Simulation summary

LaNbMnGe2 in I-4m2
functional: rev-vdW-DF2
N(E) within ~0.2 eV of EF: 0.696 states/eV per atom
spin polarization around the Fermi energy: 27.98 %
largest on-site spin moment: 2.468 μ_B

CuAuO₂ in P6₃/mmc, (101̄0) face, 7.7 Å thick
functional: r²SCAN
N(E) within ~0.2 eV of EF: 0.419 states/eV per atom
largest on-site spin moment: 0.000 μ_B

Ag₃Zn₃Al₂ in C2/m, (010) face, 6.9 Å thick
functional: r²SCAN
N(E) within ~0.2 eV of EF: 0.331 states/eV per atom

NaZrS2 in R-3m, (11-20) surface, 3.6 Å film
functional: optB88-vdW
N(E) within ~0.2 eV of EF: 0.958 states/eV per atom

U₂Co₃Si in P6₃/mmc, (101̄0) face, 13.1 Å thick
functional: LDA
N(E) within ~0.2 eV of EF: 1.732 states/eV per atom
spin polarization around the Fermi energy: 9.33 %
largest on-site spin moment: 1.113 μ_B

Fe3Pt4Ni2 in C2/m, (100) surface, 3.9 Å film
functional: r²SCAN
N(E) within ~0.2 eV of EF: 0.690 states/eV per atom
spin polarization around the Fermi energy: -57.20 %

CuGeAsSe in R3m
functional: HSE
N(E) within ~0.2 eV of EF: 0.035 states/eV per atom

Pd₂Au₅Ag₂, (001)-oriented film, thickness ≈ 8 Å, indices referred to the ordered cell, Zn substituted for the outermost Au
functional: HSE
N(E) within ~0.2 eV of EF: 0.269 states/eV per atom

YScSb in P4/nmm, (100) face, 8.6 Å thick
functional: r2SCAN+SOC
N(E) within ~0.2 eV of EF: 1.136 states/eV per atom

VMo11, (001) film, about 13 Å thick ({110} on the underlying cubic axes)
functional: SCAN+rVV10
N(E) within ~0.2 eV of EF: 0.632 states/eV per atom

TaIr₂Cu in I4/mmm, (100) face, 4.0 Å thick
functional: r2SCAN+SOC
N(E) within ~0.2 eV of EF: 0.821 states/eV per atom

Ti₃InN in C2/m
functional: r2SCAN+SOC
N(E) within ~0.2 eV of EF: 0.616 states/eV per atom

Sc3RhIn3Sn2 in P-62m, (10-10) surface, 19.0 Å film
functional: r2SCAN+SOC
N(E) within ~0.2 eV of EF: 0.376 states/eV per atom

RhPdBi4 in P4/mmm, (101) surface, 15.4 Å film
functional: r²SCAN
N(E) within ~0.2 eV of EF: 0.566 states/eV per atom

Ti₃Rh₄Au in R3̄m, (101̄0) face, 6.3 Å thick
functional: HSE
N(E) within ~0.2 eV of EF: 0.469 states/eV per atom

PdAsO₄ in I4₁md, (110) face, 9.2 Å thick
functional: TASK
N(E) within ~0.2 eV of EF: 0.360 states/eV per atom